{"formula": "Pt3AgCu4", "sg": "Pmm2", "xc": "SG4", "volume [Å^3/atom]": 13.5}
{"formula": "AlCd₃Pt₄", "sg": "I4/mmm", "xc": "SevenNet-0 (machine-learned potential)", "lowest zone-centre optic mode frequency (negative when imaginary) [cm⁻¹]": 47.01}
{"formula": "MnCoZn2", "sg": "I4/mmm", "case": "at 6 GPa", "xc": "LDA", "net spin moment [μB per atom]": 1.10}
{"formula": "W2Ru3Ni", "sg": "Cm", "case": "-2.4% biaxial strain in the (100) plane", "xc": "r²SCAN", "unit-cell parameter a [angstrom]": 9.146, "length of lattice vector b [angstrom]": 2.656, "c [angstrom]": 7.376, "density [g/cm3]": 14.71, "mean nearest-neighbor separation [angstrom]": 2.604, "shortest center-to-vertex distance in the Ni coordination polyhedron [angstrom]": 2.571}
{"formula": "CrPt₁₂Zn₃", "sg": "P4/mmm", "xc": "r²SCAN+rVV10", "volume [Å^3/atom]": 14.6}
{"formula": "In₃Pt₂", "sg": "P-3m1", "case": "uniaxially strained by -1.5% along [0001]", "xc": "vdW-DF-cx", "volume [Å^3/atom]": 20.3}
{"formula": "Co₂Mn₃Ni₄Pt₃", "sg": "P2/m", "case": "applied [100]–[010] shear of +2.25%", "xc": "GGA-PBEsol", "calculated E_gap [eV]": 0.00}
{"formula": "Hg₂U", "sg": "P6/mmm", "case": "+3.6% biaxial strain parallel to (0001), zero out-of-plane strain", "xc": "r²SCAN", "net spin moment [μB per atom]": 0.98}
{"formula": "F₆MoNaRb", "sg": "P312", "xc": "r²SCAN", "maximum spin magnetic moment on a single atom [μ_B]": 1.296}
{"formula": "CoPtAg2Al4", "sg": "P4mm", "xc": "GGA-PBEsol", "c44 [GPa]": 56.70, "νH": 0.363, "speed of sound (longitudinal, polycrystalline) [km s⁻¹]": 4.818, "vt (polycrystal) [km s⁻¹]": 2.237, "Debye temperature derived from elastic moduli [K]": 308.4}
{"formula": "CsI₃K₂", "sg": "P-3m1", "xc": "AM05", "Debye temperature derived from elastic moduli [K]": 109.4}
{"formula": "zinc-blende BeS", "sg": "F-43m", "case": "under biaxial strain of -1% in the (001) plane", "xc": "HSE06", "volume [Å^3/atom]": 14.1}